r2SCAN+rVV10 run on hydroxylated α-cristobalite SiO2(101) (single silanols, 4.9 OH/nm²), band of the O-H stretch of weakly hydrogen-bonded OH bonded to Si (the lower in wavenumber of 2 such; 2 modes per cell) at the reacting site before the step O-H* + HfI4 → O-HfI3* + HI, in-plane cell area of 1.6 nm² finished: ⟨d⟩ of the stretching bonds = 0.968 angstrom, bond-projected interatomic force constant in Cartesian coordinates = 47.1 eV/Å², HB length (H...O) = 2.30 angstrom